Calculated properties

Li5Ni4AlO10 (P1, no. 1) / HSE06 / max abs(m) in Ni atomic spheres: 0.90 μ_B / max abs(m) in O atomic spheres: 0.12 μ_B
Li3Cu4CrO8 (C2/m, no. 12) / HSE06 / max abs(m) in Cr atomic spheres: 2.32 μ_B / max abs(m) in Cu atomic spheres: 0.82 μ_B
LiCaNp2O8 (C2/m, no. 12) / HSE06 / max abs(m) in Np atomic spheres: 0.88 μ_B
MoSb4O12 (I4/mmm, no. 139) / HSE06 / max abs(m) in Mo atomic spheres: 1.31 μ_B